| formula | symmetry | system | theory | remark | result |
|---|---|---|---|---|---|
| OH-terminated α-cristobalite SiO2(101) (4.9 single silanols/nm²) | - | etch step (*NH)(*O)2SiF + H(g) → (*O)2SiHF + *NH• (H• breaking the Si-N back bond, from the Si side; NH in place of one of the site's O neighbours), 1.63 nm² supercell | r²SCAN+rVV10 | this method missed its lab check on barriers; semilocal DFT tends to lower or remove radicals' barriers; the saddle may be that of another motion | activation barrier relative to the adsorbed state 1.61 eV; transition-state energy relative to the separated reactants 1.54 eV; highest overall barrier between any state and a later state on the energy profile 1.61 eV |
| Zn/Nb co-doped zinc-blende GaN (4.17% Zn and 2.08% Nb, as fractions of cation sites) | - | 0 GPa, Ga45Zn2NbN48 quasirandom supercell, single configuration | HSE06 on r²SCAN+rVV10 geometries | not checked against measurements | valence-band maximum relative to that of the wurtzite phase, aligned at the anions 0.39 eV; ΔEc relative to wurtzite (anion-aligned) -0.21 eV |
| an extra K atom in amorphous TiO2 | - | charge +1, mean over cells | HSE06 on r²SCAN geometries | not checked against measurements; a learned potential made the glass; a lower path may be missing | barrier to diffuse 10 Å from its lowest-energy site 3.37 eV |
| the reaction CNH* → NH* + C* on Mo(110) | - | - | rev-vdW-DF2 | not checked against measurements | energy change of the surface reaction, each species adsorbed on its own -1.06 eV |
| gaseous IrH(chd) | - | name: (1,3-cyclohexadiene)hydridoiridium | binary-encounter-Bethe (BEB) theory on Hartree-Fock orbitals with an ωB97M-V threshold | not checked against measurements; Hartree-Fock's electronic state may differ from DFT's | peak electron-impact TICS 20.9 Å²; E(σ_max) for electron-impact ionization 72 eV |
| dissociative electron attachment to gas-phase SnFCl2 yielding SnCl2⁻ + F | - | - | CCSD(T)//ωB97X-D3(BJ) | not checked against measurements | 0 K thermochemical threshold energy 1.28 eV |
| H-terminated Si(111) (one H per top-layer Si atom) | - | O atom (bonded to Ru, and to Si of the surface; one of 2 alike) of intact adsorbed RuO4, areal coverage of 0.87 per square nanometer | r²SCAN ΔSCF on r²SCAN+rVV10 geometries | its lab check passed, but had no case like this; at best metastable, as a reacted form is lower; a bond of the surface opens; less sure, as electrons probably drifted into a level that the hole pulls down | O 1s BE (vs. E_vac of the adsorbate-free surface, one-point calibration to experiment) 535.68 eV |
| clean W(110) surface | - | reaction [C5H7O2]* + MoOCl4 → Cl* + [C5H7O2]MoOCl3* at a full inhibitor layer of acetylacetone (enol) (bound by Hacac → C5H7O2* + ½ H2; 2.7 per nm²), 1.48 nm² surface unit cell, gas-phase pressure of 10 Pa | transition-state theory on optB88-vdW//r²SCAN+rVV10 | not checked against measurements; each molecule is taken to wait as the bound ion; from a constrained structure, not a true saddle; other bonds change too; the adsorbed precursor is ionized, so this holds only at about one per cell; the top may be a constrained point on the way into the layer; with estimated vibrations | Arrhenius activation energy of the reaction from the adsorbed state at 400 °C 0.80 eV; log10 k_fwd (k_fwd in s⁻¹, adsorbed reactant) at 400 °C 5.9; log10(r_fwd / s⁻¹) per site at 400 °C, reverse reaction neglected 3.6 |
| reaction Ru(C6H6)(tmm)(g) + 8 O3(g) → Ru(s) + C6H6(g) + 4 CO2(g) + 3 H2(g) + 8 O2(g) | - | tmm: trimethylenemethane | CCSD(T) with measured sublimation enthalpies | - | heat of reaction at 298 K (ΔH) -30.29 eV |
| beta-gallium oxide | C2/m | interstitial carbon (C(i)), defect charge of +2 | r2SCAN meta-GGA | such values missed their lab check | initial-state O 1s core-level binding energy shift relative to the pristine crystal for an atom 3.1 Å from the defect center 0.68 eV; initial-state O 1s core-level binding energy shift relative to the pristine crystal for an atom 3.2 Å from the defect center 0.77 eV; initial-state O 1s core-level binding energy shift relative to the pristine crystal for an atom 3.8 Å from the defect center 1.06 eV |
| Σ3 (112) twin boundary in B20 CoSi | - | - | LDA + Landauer transport | the same calculation in r2SCAN missed its lab check on pure metals' clean boundaries; sensitive to the cell, as the crystal has few channels; its magnetic state is unsure | area-specific resistance 19.9 fΩ m²; 1 − T̄ (T̄ = mean electron transmission probability) 61.2 %; Landauer–Büttiker conductance per unit area 0.03069 ×10¹⁵ S/m² |
| β-silicon nitride | - | oxygen–boron defect pair (ON–BSi), charge 0, Cs symmetry, local vibrational mode: the only one, mainly a stretch of N-B | r2SCAN meta-GGA | may lie within the host's longitudinal optical band | harmonic vibrational frequency shift on substituting ¹⁰B for the defect's ¹¹B 27.8 cm^-1; harmonic wavenumber shift Δν for ¹⁵N-for-¹⁴N substitution at one nitrogen atom 1.47 Å from the defect's boron -8.6 cm^-1 |
| gas-phase dissociative ionization e⁻ + MgCp(NCO) → Mg(NCO) + Cp⁺ + 2 e⁻ | - | - | PBE0-D3(BJ)//ωB97X-D3(BJ) | not checked against measurements | 0 K thermochemical threshold energy 11.72 eV |
| monoclinic zirconia | P2_1/c | lanthanum atom occupying a zirconium lattice site (LaZr), charge +2, spin 3/2, about C1 symmetry, nucleus: O with 2 Zr at 2.06 to 2.24 Å, 1 O at 2.31 Å and 1 La at 2.37 Å, 6.0 Å from the atom with the most spin, mean of 2 alike | PBEsol on HSE06 geometries | a lower, rearranged state exists | ¹⁷O A_iso -12.4 MHz; uniaxial hyperfine constant b of the oxygen-17 nucleus (A∥ = a + 2b) -21.8 MHz; ¹⁷O NQCC -6.63 MHz; site spin magnetisation (Voronoi-cell integration) 0.422 electrons |
| the gas-phase protolysis MoCl4 + HI → MoCl3I + HCl | - | - | PBE0-D3(BJ)//ωB97X-D3(BJ) | the same calculation in ωB97M-V missed its lab check on transition metals' reaction enthalpies | heat of reaction ΔH at 298 K -10.6 kJ/mol |
| H2O on NH2/H-terminated AlN(10-10), one NH2 per top Al and one H per top N | - | adsorbed without dissociation, 1.08/nm² | rev-vdW-DF2//r²SCAN+rVV10 | not checked against measurements | adsorbate binding energy Eb (more negative = stronger binding) -0.49 eV |
| In3Co | P4_2/mnm | cell and coordinates from the r²SCAN meta-GGA | LAK + Boltzmann transport with a constant mean free path | the same calculation in r2SCAN missed its lab check; the mean Hall coefficient's sign depends on the scattering that is assumed | 295 K ordinary Hall coeff. (low field, B along a, − for electrons, + for holes) 7.27 ×10⁻¹⁰ m³/C; low-field ordinary Hall coefficient RH at 295 K for B ∥ c -8.44 ×10⁻¹⁰ m³/C; ordinary Hall effect (OHE) coefficient averaged over orientations at 295 K (weak field, negative for electrons) 2.03 ×10⁻¹⁰ m³/C |
| gas-phase reaction Sc(iBu)Cl2 → ScCl2 + iBu | - | - | a collision-limit estimate on ωB97M(2)//PBE0-D3(BJ) | not checked against measurements | log10 of an upper bound on the high-pressure rate constant in s⁻¹ at 200 °C -12.5; log10 of an upper bound on the high-pressure rate constant in s⁻¹ at 300 °C -6.9; log10 of an upper bound on the high-pressure rate constant in s⁻¹ at 400 °C -2.9 |
| gas-phase dissociative ionization e⁻ + InMeCl2 → InCl2⁺ + CH3 + 2 e⁻ | - | - | B2GP-PLYP-D3(BJ)//ωB97X-D3(BJ) | not checked against measurements | 0 K thermochemical threshold energy 10.74 eV |
| amorphous InGaZnO4 of low density (5.53 g/cm³) | - | O atom (bonded to 1 In, 2 Ga and 1 Zn at 1.83 to 2.46 Å), defect-free, quenched sample 6 | r²SCAN with semicore states | such values missed their lab check; a learned potential made the glass | ¹⁷O QCC (C_Q) 4.49 MHz |
| 2H-MoTe2 | P63/mmc | Sn on Te's site | HSE06 hybrid DFT | - | emission linewidth at 300 K for hole capture by the -1 charge state 0.31 eV |
| gas-phase EI fragmentation pathway MoO2I2 + e⁻ → MoOI2 + O⁺ + 2e⁻ | - | - | PBE0-D3(BJ)//ωB97X-D3(BJ) | not checked against measurements | 0 K thermochemical threshold energy 19.63 eV |
| tungsten disilicide | I4/mmm | free-standing [001] NW (diameter 1.03 nm), 48 atoms per unit cell, composition W16Si32, T = 300 K, transport along the wire axis | RPBE on rescaled r²SCAN geometries | not checked against measurements | conductance in the ballistic limit 6.13 G₀; area-normalized ballistic conductance 0.564 ×10¹⁵ S/m²; ratio of ballistic conductance per cross-sectional area to that of the bulk 3.96; conductivity ratio σ/σ_bulk assuming equal, constant relaxation times 2.21 |
| L12 Al3Sc Σ5 (210)[001] symmetric tilt boundary with Ru replacing Al | - | number of solute atoms per unit GB area = 0.89 nm⁻² | r2SCAN meta-GGA | - | nearest-neighbour Ru–Al spacing (minimum) 2.44 Å; nearest-neighbour Ru–Sc spacing (minimum) 3.00 Å; GB expansion along the plane normal, referenced to the clean GB -0.08 Å |
| first transition state for In-O bond cleavage by F⁻ in the In2O3 cluster model In(OH)F(H2O)-OIn(OH)2(H2O) in water | - | 3 further explicit waters, etchant at 1 mol/L, a path on which the metal first binds the new group; at this point: In-F forms | ωB97M-V/SMD//B3LYP-D4 | - | WBI(In–O_leaving) 0.34; intrinsic atomic orbital partial charge on the central indium atom 1.58 e; net atomic charge of the leaving O from IAO population analysis -0.92 e; In-F Wiberg bond order (forming bond) 0.10 |
| BaCeO3 in its defect-pyrochlore form | - | stress-free, space group Fd-3m | r²SCAN+rVV10 | not checked against measurements; the defect-pyrochlore cell's phonons weren't tested | shortest lattice parameter 11.373 Å; median cell edge length 11.373 Å; longest lattice parameter 11.373 Å; cell volume divided by the number of formula units 91.94 Å³; largest displacement magnitude u_max from ideal positions 0.29 Å |
| HfO2 | Pca21 | Ta on Hf's site, net spin 1 μB at charge 0 and 2 μB at charge -1 | r2SCAN meta-GGA | such energies were too low in their lab check | optical ionization energy (vertical) for electron detrapping from charge -1 1.41 eV; vertical luminescence energy for valence-band hole capture, initial defect charge -1 3.52 eV |
| the reaction Rh(acac)(CO)2* + O* → Rh(CH3C(O)CHC(CH2)O)(CO)2* + OH* on Rh(111) precovered with 5.1 O per nm² | - | 1.57 nm² cell, acac: acetylacetonate | optB88-vdW//rev-vdW-DF2 | the same calculation in rev-vdW-DF2 missed its lab check on clean surfaces' barriers | energy barrier measured from the isolated adsorbed reactants 1.05 eV |
| the gas-phase protolysis TiCpCl3 + CH3OH → Ti(CH3O)CpCl2 + HCl | - | - | ωB97X-D3(BJ) | - | internuclear separation of the reacting Ti–Cl bond in the first reactant 2.21 Å; MBO(Ti–Cl) for the reacting bond in the first reactant 1.14; q_Hirshfeld(Ti) in the first reactant 0.35 e; internuclear distance of the reacting H–O bond in the second reactant 0.96 Å; H-O Mayer BO (reacting bond, reactant 2) 0.98 |
| single gas-phase pair of neutral Sc and Xe atoms | - | spin-polarized (unrestricted), lowest state found | scalar-relativistic CCSD(T) | unlike r2SCAN's | net number of unpaired spins at a separation of 1 Å 1; net number of unpaired spins at a separation of 1.2 Å 3 |
| Si(OEt)4 adsorbed on hydroxylated wurtzite ZnO(10-10), with 3.0 terminal OH, 3.0 bridging OH and 3.0 H2O per nm² | - | coverage 0.75 per nm², intact | r²SCAN+rVV10 | - | shortest O-H···O hydrogen bond length, from surface H to acceptor O 1.88 Å |
| Sn-doped polar orthorhombic ZrO2 (Pca2₁) with Sn on 12.5% of cation sites | - | stress-free, single Zr28Sn4O64 special quasirandom structure, collective polarization reversal through the nonpolar tetragonal intermediate | HSE06 on r²SCAN+rVV10 geometries | - | calculated band gap (at the transition state) 5.37 eV |